First-principles data

(100)-oriented InCu surface (I4/m), 14.1 Å thick film by HISS => calculated bandgap 0.00 eV
Ga2Ta3N (P4132) by DFT (PBEsol) => Poisson's ratio (Hill) 0.291, v_L (polycrystal) 5.227 km/s, transverse wave speed c_T in a polycrystalline solid 2.838 km/s, Debye characteristic temperature from elastic data 391.3 K
TaTi4N4 (I4/m), hafnium substituting for titanium (Hf_Ti), 1 out of 16 by r2SCAN+D3(BJ)-ATM => DOS within ~0.4 eV of E_F 0.389 states/eV per atom
WNb (P4/nmm) by DFT (LDA) => DOS within ~0.2 eV of E_F 0.591 states/eV per atom, average Fermi velocity 7.355 10⁵ m/s
(100)-oriented Zn5NiTi2 surface (I4/mmm), 3.8 Å thick film by DFT (PBEsol) => mean nearest-neighbour distance 2.509 Å, film thickness t from the outermost nuclear positions 2.650 Å, smallest interatomic separation 2.425 Å
AgPdSc2 (Fm-3m) by AM05 => DOS within ~0.2 eV of E_F 0.787 states/eV per atom, average Fermi velocity 4.843 10⁵ m/s
MgVI4 (P2/m), sheet, 2 layers by rVV10 => harmonic mean of the directional hole effective masses 2.384 m₀, maximum local spin moment 2.742 μB
(010)-oriented Sn5GeSe6 surface (C2/m), 6.2 Å thick film by WC => calculated bandgap 0.00 eV
Sr8BaAs6 (R-3), neutral vacancy on the strontium sublattice (V_Sr) (12-fold site), 30 atoms per supercell, pure elements as reference by SevenNet-0+D3(BJ) (machine-learned potential) (remark: doubtful: it relaxed to a cell whose proportions differ from the given one's by over 8%) => defect formation enthalpy ΔH_f 2.46 eV
Sn2Pb3MgS6 (P3m1), chlorine substituting for sulfur (Cl_S) (site 6 of 6), 1 out of 18 by hybrid DFT (HSE06) (remark: doubtful: it includes the strain energy of another functional's geometry) => substitution energy E_sub -0.15 eV
(001)-oriented Ag2SrGeS4 surface (I222), 3.8 Å thick film by hybrid DFT (HSE06) => E_vac − E_VBM 6.20 eV
CsKC2 (Pnma) by PET-OMat-S (machine-learned potential) => average volume per atom 28.2 Å³/atom
(11-20)-oriented Sc2YN surface (R-3m), 6.5 Å thick film by r2SCAN+D3(BJ)+SOC => DOS within ~0.2 eV of E_F 1.161 states/eV per atom
In2RuY6 (P-62m), neutral indium antisite on the ruthenium site (In_Ru), 54 atoms per supercell, pure elements as reference by PET-OMAD-S (machine-learned potential) => defect formation enthalpy ΔH_f 0.32 eV
InSc3C (R-3m), aluminum substituting for indium (Al_In), 1 out of 7 by DFT (r2SCAN) (remark: doubtful: the average over energy may be far from the value at the Fermi level itself, and can even change the other way) => DOS within ~0.4 eV of E_F 0.214 states/eV per atom
SnHgAg2S2Te2 (Fmm2), lead substituting for silver (Pb_Ag), 1 out of 8 by mBEEF => calculated highest occupied to lowest unoccupied eigenvalue gap 0.000 eV
CaScTiPt2 (I-4m2) by DFT (PBEsol) => wavenumber of the lowest-lying optical phonon at the Brillouin zone centre (negative if imaginary) 96.96 cm^-1
(001)-oriented SnAg4Se5 surface (I4/m), 10.9 Å thick film by DFT (LDA) => calculated bandgap 0.00 eV
MoNb2Ta3 (Cmmm) by DFT (r2SCAN) => average volume per atom 17.6 Å³/atom
rutile-type IrO2 by hybrid DFT (HSE06) => DOS within ~0.4 eV of E_F 0.374 states/eV per atom
MgPb2N6Ge6O6 (R-3) by MACE-MPA-0 (machine-learned potential) => average volume per atom 16.8 Å³/atom
RuY3Ba, film with its surfaces parallel to the (001) planes, slab thickness of about 13 Å, surface indexed in the ordered cell by vdW-DF-cx => calculated bandgap 0.00 eV
W2HfO8 (P-3m1), 2D slab, thickness of 3 layers by r2SCAN+rVV10 => calculated min. direct gap 4.295 eV
ordered Cd0.75Zn0.25Te (Pmc21) by bond-order (force field) => bulk modulus B_0 41 GPa